{"formula": "orthorhombic Mo5Mn", "sg": "Cmmm", "xc": "DFT (r2SCAN)", "saturation magnetisation μ_0M_s [T]": 0.29, "spin polarization at the Fermi level [%]": 14}
{"formula": "orthorhombic Sc5TiCo6", "sg": "Cmmm", "xc": "DFT (r2SCAN)", "saturation magnetisation μ_0M_s [T]": 0.12, "spin polarization at the Fermi level [%]": 38}
{"formula": "hexagonal Sc6AuBi2", "sg": "P-62m", "xc": "DFT (r2SCAN)", "saturation magnetisation μ_0M_s [T]": 0.29, "spin polarization at the Fermi level [%]": 48}
{"formula": "PdVSe4", "sg": "Cm", "xc": "r2SCAN+rVV10", "saturation magnetisation μ_0M_s [T]": 0.090, "spin polarization at the Fermi level [%]": 22}
{"formula": "Y7BiSe5", "sg": "Cmcm", "xc": "r2SCAN+rVV10", "saturation magnetisation μ_0M_s [T]": 0.027, "spin polarization at the Fermi level [%]": -7}
{"formula": "monoclinic FeAuSb6", "sg": "C2/m", "xc": "r2SCAN+rVV10", "saturation magnetisation μ_0M_s [T]": 0.038, "spin polarization at the Fermi level [%]": 33}
{"formula": "rhombohedral Na2MnGeF6", "sg": "R3", "xc": "r2SCAN+U", "saturation magnetisation μ_0M_s [T]": 0.43}
{"formula": "tetragonal Sc5Mg4Ag", "sg": "P4/mmm", "xc": "DFT (r2SCAN)", "saturation magnetisation μ_0M_s [T]": 0.013, "spin polarization at the Fermi level [%]": -2}
{"formula": "tetragonal MgPa4O10", "sg": "I4/m", "xc": "DFT (r2SCAN)", "saturation magnetisation μ_0M_s [T]": 0.12, "spin polarization at the Fermi level [%]": 97}
{"formula": "1T-VSeS", "xc": "r2SCAN+rVV10", "saturation magnetisation μ_0M_s [T]": 0.21, "spin polarization at the Fermi level [%]": 79}
{"formula": "TiSbS3", "sg": "Pnma", "xc": "r2SCAN+rVV10", "saturation magnetisation μ_0M_s [T]": 0.11, "spin polarization at the Fermi level [%]": 99}
{"formula": "orthorhombic Li4CrO4", "sg": "Cmcm", "xc": "r2SCAN+U", "saturation magnetisation μ_0M_s [T]": 0.27}